Computed values

Q: What does LDA give for trigonal NbMoCN (space group #156) (remark: doubtful: it includes the strain energy of another functional's geometry)?
A: The E_form is -0.79 eV atom⁻¹.

Q: What does r2SCAN give for Cs2AuGaI6 (space group P4/mmm)?
A: The E_form is -1.04 eV atom⁻¹.